Calculations on an In atom (with a share of the trapped electrons; neighbours O at 2.10, 2.16, 2.21, 2.32 and 2.43 Å; nearest metal In at 2.93 Å; 2.58 Å from the defect) at interstitial H (charge -1; as a hydroxyl; nearest metals Ga at 2.5 Å, In at 2.6 Å, In at 2.6 Å, Ga at 2.6 Å and In at 3.1 Å) in amorphous In-Ga-Zn-O (In:Ga:Zn = 3:1:1) with DFT (r2SCAN) (remark: not checked against measurements; a learned potential made the glass; metals trap two of the electrons, and in HSE06 such forms are almost never as stable as charge +1; without the cell's charged background, about 0.2 eV higher per unit of positive charge; with the core hole its sign may differ) yield an initial-state In 1s binding-energy shift (relative to its element's mean in the defect-free film) of 0.47 eV and an initial-state In 1s binding-energy shift (relative to the same atom without the defect) of 0.51 eV.
With HSE06 on r2SCAN geometries, we obtain for W on Si's site at the 30° Shockley partial in Si (Fd-3m) (Burgers vector 1/6⟨112⟩, line along ⟨110⟩, glide plane (111), core structure: glide set, with its core atoms paired along the line, one defect per 15.4 Å of line) (remark: the same calculation in r2SCAN missed its lab check) a binding energy to the dislocation (positive if they attract, Fermi level 0.16 eV above the valence band) of 0.85 eV and a binding energy to the dislocation (positive if they attract, Fermi level 1.11 eV above the valence band) of 0.78 eV.